DFT results

formula, space group, case, functional, remark, result
"amorphous MoO₃ slab with a surface OH density of 4.1 per nm², modeling the native oxide on molybdenum", -, "bis(dimethylamino)dimethylsilane adsorbed, 1.46 nm² supercell", transition-state theory on optB88-vdW//r2SCAN+rVV10, not checked against measurements; an electron probably moves on adsorption; one patch of a glass that a learned potential made; the adsorbed molecule is an ion, "Arrhenius E_a for molecular desorption at 250 °C 1.21 eV; 150 °C rate constant for desorption as the intact molecule, as log10(k/s⁻¹) 3.4; 250 °C rate constant for desorption as the intact molecule, as log10(k/s⁻¹) 6.2; 350 °C rate constant for desorption as the intact molecule, as log10(k/s⁻¹) 8.0; 450 °C rate constant for desorption as the intact molecule, as log10(k/s⁻¹) 9.3"
reaction 2 Co(CH2CHCH2)(CO)3(g) + SiH2Cl2(g) → Co2Si(s) + C2H4(g) + 2 C2H2(g) + 6 CO(g) + H2(g) + 2 HCl(g), -, -, r2SCAN+rVV10//rev-vdW-DF2, "this method missed its lab check, putting depositions too far uphill", reaction energy from total electronic energies 10.44 eV; Gibbs free energy of reaction at 200 °C and 1 bar partial pressure of each gas 3.64 eV; Gibbs free energy of reaction at 300 °C and 1 bar partial pressure of each gas 2.38 eV; Gibbs free energy of reaction at 400 °C and 1 bar partial pressure of each gas 1.14 eV
NiAl, Pm-3m, "step along [001] on the (110) surface, unreconstructed, one layer high, from the vicinal (210) surface with terraces 6.1 Å wide, second lowest-energy edge termination in PBEsol at midway chemical potentials, whose least coordinated atom is Ni with 8 neighbours, with 0.5 fewer Al atoms per period than the crystal and its terraces would have", r2SCAN+rVV10 on rescaled PBEsol geometries, this method missed its lab check, "step formation energy per period at chemical potentials midway between the elemental limits 983 meV; step formation energy β per unit length (chemical potentials halfway between the elemental limits) 344.1 meV/Å; E_step per period (Ni-rich, μ_Ni = μ of pure Ni) 639 meV; E_step per period (Al-rich, μ_Al = μ of pure Al) 1328 meV"
Cd-doped polar orthorhombic HfO₂ (Pca2₁) with Cd on 9.38% of cation sites and charge-compensating vacancies on 4.69% of O sites, -, "stress-free, single Hf₂₉Cd₃O₆₁ special quasirandom structure, collective polarization reversal through the Pbcm intermediate with oxygen crossing the cation planes", r2SCAN+rVV10, not checked against measurements; includes an atom's hop to another site, "polarization reversal barrier 171.4 meV per formula unit; ΔE(reversed − initial), same dopant site occupancy 25.9 meV per formula unit; spontaneous polarisation along c, taken as half the switched charge 69.0 μC/cm2"